Computed values

According to r2SCAN+U, Ba2ThN2 (space group R-3m) has a formation energy per atom of -1.08 eV atom⁻¹.

According to r2SCAN, Ta2VCo3 (space group P6_3/mmc) has a formation energy per atom of -0.18 eV atom⁻¹.